The (110) surface plane of AuPd (P4/nmm, No. 129) (6.1 Å thick layer) was studied in SevenNet-l3i5 (machine-learned potential), where its surface energy equals 1.2 J/m².
Within EAM (force field), the (11-20) surface plane of Al2CuNiPt (P3m1, No. 156) (4.1 Å thick layer) is found to have a surface energy of 1.4 J/m².
Within DFT (PBEsol), the (100) surface of RhNiAs (P4/nmm) (12.4 Å film) is found to have a surface energy of 1.8 J/m².
Within SevenNet-l3i5 (machine-learned potential), the (010) surface of Mg2SnO4 (Pbam) (9.8 Å film) is found to have a surface energy of 0.9 J/m².
The (11-20) surface plane of Al5P4As (R3m, No. 160) (7.8 Å thick layer) was studied in DFT (PBE), where its surface energy equals 0.8 J/m².
Within PBE+D3, the (11-20) surface plane of lithium antimonide (P63/mmc, No. 194) (6.8 Å thick layer) (remark: doubtful: it includes the strain energy of another functional's geometry) is found to have a surface energy of 0.8 J/m².
Within DFT (PBE), the (001) surface plane of B31 nickel monosilicide (11.2 Å thick layer) is found to have a surface energy of 1.8 J/m².
Within DFT (PBE), the (0001) surface plane of dhcp palladium (4.5 Å thick layer) is found to have a surface energy of 1.3 J/m². In experiments on Pd (fcc, Fm-3m), the mean surface energy is 2.1 J/m².
Within DFT (PBEsol), the (101) surface plane of MoWSi4 (P4/mmm, No. 123) (5.9 Å thick layer) is found to have a surface energy of 2.5 J/m².
Within DFT (PBEsol), the (110) surface plane of ZnCuAgPt (Pmm2, No. 25) (11.2 Å thick layer) is found to have a surface energy of 1.3 J/m².
Within SevenNet-0 (machine-learned potential), the (110) surface plane of B2 PdMn (8.7 Å thick layer) (remark: not the ground state) is found to have a surface energy of 1.1 J/m².
The (110) surface of zinc-blende ZnSe (F-43m) (6.0 Å film) was studied in DFT (PBE), where its surface energy equals 0.3 J/m². As measured, it has a surface energy of 0.6 J/m² ((110) face, fracture energy, fracture experiments).
The (110) surface of LiF (Fm-3m) (12.9 Å film) was studied in PBE+D3(BJ) (remark: doubtful: it includes the strain energy of another functional's geometry), where its surface energy equals 1.1 J/m². When LiF (Fm-3m) is measured, the surface energy is 0.34 J/m² (experimental).
Within PET-OMAD-S (machine-learned potential), the (100) surface plane of Nb2CN (Imm2, No. 44) (6.0 Å thick layer) is found to have a surface energy of 2.8 J/m².
The (010) surface plane of ScKBr4 (Cmmm, No. 65) (21.2 Å thick layer) was studied in DFT (PBEsol), where its surface energy equals 0.1 J/m².
The (10-10) surface plane of 2H-aluminum phosphide (13.4 Å thick layer) was studied in DFT (r2SCAN), where its surface energy equals 0.9 J/m².
Within MACE-MPA-0 (machine-learned potential), the (001) surface plane of NiCoGeSi (P21/m, No. 11) (11.7 Å thick layer) is found to have a surface energy of 1.4 J/m².
Within PET-MAD-S 1.6 (machine-learned potential), the (10-10) surface plane of gallium selenide (P63/mmc, No. 194) (16.3 Å thick layer) is found to have a surface energy of 0.3 J/m².
The (11-20) surface plane of MoHfN2 (P-6m2, No. 187) (7.4 Å thick layer) was studied in DFT (r2SCAN), where its surface energy equals 1.7 J/m².
Within DFT (PBE), the (11-20) surface of Hf3Zr (P-6m2) (4.8 Å film) is found to have a surface energy of 1.8 J/m².
The (001) surface plane of NiPdSi2 (P21, No. 4) (9.3 Å thick layer) was studied in PET-OMat-S (machine-learned potential), where its surface energy equals 0.6 J/m².
The (0001) surface plane of hcp lutetium (16.4 Å thick layer) was studied in DFT (PBE), where its surface energy equals 1.2 J/m².
Within DFT (PBE), the (010) surface plane of SnIn (C2/m, No. 12) (8.5 Å thick layer) (remark: doubtful: it includes the strain energy of another functional's geometry) is found to have a surface energy of 0.3 J/m².
Within DFT (PBEsol), the (110) surface plane of Al2AgNiRu (I4mm, No. 107) (8.4 Å thick layer) is found to have a surface energy of 1.9 J/m².
Within MACE-MPA-0 (machine-learned potential), the (001) surface plane of anatase iridium oxide (I41/amd, No. 141) (4.8 Å thick layer) is found to have a surface energy of 1.2 J/m².
The (11-20) surface plane of AlInSb2 (R3m, No. 160) (9.0 Å thick layer) was studied in DFT (PBE) (remark: doubtful: it includes the strain energy of another functional's geometry), where its surface energy equals 0.4 J/m².
The (100) surface of LiC (Immm) (10.9 Å film) was studied in LAK (remark: doubtful: it includes the strain energy of another functional's geometry), where its surface energy equals 0.6 J/m².
The (010) surface plane of SnSiO4 (Cmmm, No. 65) (13.0 Å thick layer) was studied in PBE+D3(BJ) (remark: doubtful: it includes the strain energy of another functional's geometry), where its surface energy equals 1.5 J/m².
The (100) surface of Ge2Si5C (I-4) (7.9 Å film) was studied in PET-OMat-S (machine-learned potential), where its surface energy equals 1.3 J/m².
The (001) surface of Ti2NbN3 (I4/mmm) (6.5 Å film) was studied in DFT (PBEsol) (remark: doubtful: it includes the strain energy of another functional's geometry), where its surface energy equals 1.7 J/m².
Within DFT (PBE), the (11-20) surface plane of WSiC2 (P63mc, No. 186) (4.7 Å thick layer) is found to have a surface energy of 2.0 J/m².
The (111) surface plane of Au3Cu (Pm-3m, No. 221) (9.2 Å thick layer) was studied in PBE+D3 (remark: doubtful: it includes the strain energy of another functional's geometry), where its surface energy equals 1.6 J/m².